First-principles data

DFT-PBEsol gives the neutral rubidium vacancy (V_{Rb}) (8-fold site) in Rb3PtO4 (I4/mmm) (32-atom cell) a density of states within about 0.4 eV of the Fermi level of 0.981 states/eV per atom. DFT (LDA) gives BaAl2Ge2 (I4/mmm) a density of states within about 0.2 eV of the Fermi level of 0.228 states/eV per atom.